DFT results

Zn on C's site in 4H-SiC [P63mc] (4H polytype, hexagonal (h) C site, neutral, 2 unpaired electrons, 1e20 defects/cm³) was studied in HSE06 (partly with r2SCAN force constants) + T-matrix and Boltzmann transport (remark: the same calculation in r2SCAN missed its lab check; leaves out scattering by the defect's spin or reorientation; may not be converged in the phonon mesh; from a small supercell, whose images affect the defect strongly), where its in-plane (⊥ c) lattice thermal conductivity at 300 K equals 142 W m⁻¹ K⁻¹ and its κph(300 K) along c equals 130 W m⁻¹ K⁻¹.